Calculated properties

crystal; symmetry; system; method; remark; result
α-AlF3(11-20); -; reaction Al* + PMe3(g) → Al(PMe3)* at a top Al atom (originally bonded to 5 F), 1.39 nm² cell; HSE06-D3(BJ)//r2SCAN+rVV10; not checked against measurements; ΔE of ligand uptake -1.79 eV
one Nb atom on free-standing monolayer GaS with one S vacancy in the upper face; -; -; rev-vdW-DF2 on r2SCAN+rVV10 geometries; "the same calculation in r2SCAN+rVV10 missed its lab check; the atom pulls one of the sheet's from its place"; "binding energy at the most stable site, relative to the free atom (positive = bound) 5.73 eV; E_TS (through-sheet penetration, free atom = 0) -3.08 eV; energy relative to an adatom on the pristine sheet at its deepest site -4.03 eV; E_TS for penetration vs. adatom on the pristine sheet -1.39 eV"
Ta2O5 (amorphous); -; reaction Ta-O + NH3 → Ta-NH2 + H-O of one molecule with one Ta-O bond, at one 1.92 Å bond picked for a low product, with the attacked Ta bonded to 5 O, and the leaving O to 2 Ta at an angle of 153° to the bond; PBE0-D3(BJ) on r2SCAN+rVV10 geometries; a learned potential made the glass; "calculated zone-center band gap of the bare supercell before adding the molecule 5.48 eV; calculated Γ-point electronic gap of the cell in the initial state (molecule in place, not yet reacted) 5.52 eV"
acetone adsorbed on amorphous Al2O3 with 7.2 OH per nm²; -; coverage 0.90 per nm², intact; r2SCAN+rVV10; "not checked against measurements; one small patch, and a learned potential made the glass; the surface is metastable, as it has a lower form"; adsorption energy E_ads (negative = exothermic) -1.17 eV
cubic LiAl; Fd-3m, No. 227; Vac_Li center; DFT (r2SCAN); this method missed its lab check on diffusion in compounds; migration barrier 0.12 eV
a-TiO2 with an OH site density of 4.1 sites/nm²; -; "reaction C6H6N* + H2 → aniline + H* at a full inhibitor layer of aniline (bound by aniline + OH* → C6H6N* + H2O; 2.7 per nm²), 1.46 nm² cell"; rev-vdW-DF2//r2SCAN+rVV10; "r2SCAN+rVV10 missed its lab check on layers' densities and losses; one patch of a glass that a learned potential made"; "activation energy from the adsorbed state 1.17 eV; TS energy relative to separated reactants 1.03 eV; E(adsorbed products) − E(separated reactants) 0.32 eV; reaction energy including product desorption, relative to the separated reactants 1.38 eV; byproduct desorption energy, E_des 1.06 eV"
H loss from BH2OCH(CH2N(CH3)2)(CH3)* to give BHOCH(CH2N(CH3)2)(CH3)* + H* on the Cu(111) facet; -; -; RPBE//rev-vdW-DF2; -; E_a,app (from the gas-phase reactant) 1.20 eV
gaseous ZrCl2(OtBu); -; name: (tert-butoxo)dichlorozirconium; ωB97M-V without VV10//ωB97X-D3(BJ); not checked against measurements; mean static electronic polarizability ⟨α⟩ 19.2 Å³